Computed values

| formula | case | method | remark | result |
|---|---|---|---|---|
| bare Ge(100), with buckled dimers (p(2×2)) | etch step CF4(g) → CF3 (on 1 Ge) + F (on 1 Ge) (CF4 breaking its C-F bond), 1.28 nm² cell | transition-state theory on HSE06-D3(BJ)//r2SCAN+rVV10 | not checked against measurements | log10 of the rate of passing over the activation barrier in s⁻¹ per available site, gas reactant at 1 Torr, 25 °C -28.6; log10 of the rate of passing over the activation barrier in s⁻¹ per available site, gas reactant at 1 Torr, 250 °C -14.7; log10 of the rate of passing over the activation barrier in s⁻¹ per available site, gas reactant at 1 Torr, 600 °C -7.0; base-10 logarithm of the forward rate constant in s⁻¹ at 25 °C, with the adsorbed state as the initial state -21.0; base-10 logarithm of the forward rate constant in s⁻¹ at 250 °C, with the adsorbed state as the initial state -6.3 |
| (100)-(2×1) Si₀.₅Ge₀.₅ with one F on each dimer atom | etch step (*Si)2(*SiF)GeF + HF(g) → (*Si)(*SiF)GeF2 + *SiH (HF breaking the Ge-Si back bond), site with one Ge atom initially bonded to one F (1.74 Å) and three Si (2.40, 2.41, 2.46 Å), 1.22 nm² surface cell | transition-state theory on rev-vdW-DF2//r2SCAN+rVV10 | r2SCAN+rVV10 missed its lab check on barriers; one random arrangement of the alloy | log10 of the rate of passing over the activation barrier in s⁻¹ per available site, gas reactant at 1 Torr, 25 °C -16.9; log10 of the rate of passing over the activation barrier in s⁻¹ per available site, gas reactant at 1 Torr, 250 °C -8.4; log10 of the rate of passing over the activation barrier in s⁻¹ per available site, gas reactant at 1 Torr, 600 °C -3.8; base-10 logarithm of the forward rate constant in s⁻¹ at 25 °C, with the adsorbed state as the initial state -14.6; base-10 logarithm of the forward rate constant in s⁻¹ at 250 °C, with the adsorbed state as the initial state -2.9; base-10 logarithm of the forward rate constant in s⁻¹ at 600 °C, with the adsorbed state as the initial state 3.3 |